Simulation summary

At the r2SCAN+rVV10 level, a surface Si atom (bonded to 4 Ni and Si, and to Ga of the adsorbate; 0.2 Å above the adsorbate-free surface's top heavy atom; one of 2 alike) beside reacted GaCl3 (split into Cl2Ga (on Ni and Si) and Cl (on Si)) on bare NiSi(010), in the setting Pnma, whose b is the shortest axis (coverage 0.89 per nm²) (remark: the thin slab distorts; the surface is metastable, as it has a lower form; other products may be lower) shows a shortest Si–Ni bond length of 2.29 angstrom, a d$_{max}$(Si–Ni) of 2.47 angstrom, a Si–Si bond length of 2.47 angstrom and a Si(surface)-Ga(adsorbate) bond distance of 2.48 angstrom.